Computed values

formula  symmetry  functional  permittivity at 633 nm (ε1)  permittivity at 633 nm (ε2)
La2Ni7Al12  P-6  DFT-r2SCAN  2.8  20
Ag-Au-Zn compound Ag3Au2Zn4  C2/m, No. 12  DFT-r2SCAN  -16  2.4
AgGa2Sn  C2/c  DFT-r2SCAN  -30  24
BaRh12B6 (barium rhodium boride)  R-3m, No. 166  DFT-r2SCAN  -3.9  22
Sr-Mg-Zn-Ga compound SrMgZn2Ga  I4mm, No. 107  DFT-r2SCAN  -7.3  21
MgSc2Hf3N6  C2/m  DFT-r2SCAN  -1.5  0.93
Sr-Zn-Ga compound Sr5Zn5Ga2  C2/m, No. 12  DFT-r2SCAN  -7.7  9.5
pyrite-type RhSe2  -  DFT-r2SCAN  12  6.0
SrRh2Sb2 (strontium rhodium antimonide)  I4/mmm, No. 139  DFT-r2SCAN  0.62  14
Sr2Pd6As5 (strontium palladium arsenide)  I4/mmm, No. 139  DFT-r2SCAN  -3.0  15
Sr-Mg-Sn compound SrMg4Sn3  P4/mmm, No. 123  DFT-r2SCAN  24  18
Ba2MgIn2Sb4 (barium magnesium indium antimonide)  C2/m, No. 12  r2SCAN+rVV10  14  11
Lu-Au-Sn compound Lu2Au2Sn  P4_2/mnm, No. 136  DFT-r2SCAN  -1.1  23
Ca3Ru2Ge7 (calcium ruthenium germanide)  Cmmm, No. 65  DFT-r2SCAN  -2.6  15
Zr10Ga6C (zirconium gallium carbide)  P-31m, No. 162  DFT-r2SCAN  1.2  18
SrCaCu10  Pmmm  DFT-r2SCAN  -8.4  9.5
Y3IrPtAl2Sn2  Amm2  DFT-r2SCAN  5.7  18
Ba-In compound Ba8In3  Pm-3m, No. 221  DFT-r2SCAN  -2.7  7.4
Mn-Ni-Rh compound MnNi2Rh  P4/mmm, No. 123  DFT-r2SCAN  0.65  22
Ba-Ti-Pt compound BaTiPt  P4/nmm, No. 129  DFT-r2SCAN  3.4  13
Ca-Mg-Ag compound Ca6MgAg  I4/mmm, No. 139  DFT-r2SCAN  -7.9  3.8
Nb-Ir-Zn compound NbIrZn  P-62m, No. 189  DFT-r2SCAN  11  29
V-Fe-Rh compound VFe4Rh  Cmmm, No. 65  DFT-r2SCAN  6.7  26
Ag2Au3Zn8  C2/m  DFT-r2SCAN  -22  17